Pca2₁ ZrO2 with 12.5% Sn on the cation sites, stress-free, one quasi-random Zr28Sn4O64 cell
functional: r2SCAN+rVV10
average Bader charge of Sn: 2.59 e
average Bader charge of Zr: 2.69 e
average Bader charge of O: -1.34 e

Pbcn-phase HfO2 with Sn substituting 25% of the cations, stress-free, one quasi-random Hf24Sn8O64 cell
functional: r2SCAN+rVV10
average Bader charge of Sn: 2.62 e
average Bader charge of Hf: 2.74 e
average Bader charge of O: -1.35 e

Pca2₁ Hf0.5Zr0.5O2 with 6.25% Sn on the cation sites, (001) film at -2% biaxial strain, one quasi-random Hf15Zr15Sn2O64 cell
functional: r2SCAN+rVV10
average Bader charge of Sn: 2.62 e
average Bader charge of Hf: 2.73 e
average Bader charge of Zr: 2.69 e
average Bader charge of O: -1.35 e

Sn-substituted Hf0.5Zr0.5O2 with the tetragonal P42/nmc structure and an Sn cation fraction of 37.5%, stress-free, one quasi-random Sn12Hf10Zr10O64 cell
functional: r2SCAN+rVV10
average Bader charge of Sn: 2.59 e
average Bader charge of Hf: 2.74 e
average Bader charge of Zr: 2.70 e
average Bader charge of O: -1.34 e